First-principles data

Within LDA, GaB3As2PSb (space group Cm) is found to have a lowest Γ-point phonon frequency excluding acoustic modes (imaginary reported as negative) of 118.6 cm^-1.
RbLiHgF6 (space group P312) was studied in HISS (remark: doubtful: a missing or small moment may come from starting with too little spin, or none), where its lowest Γ-point phonon frequency excluding acoustic modes (imaginary reported as negative) equals -3203 cm^-1.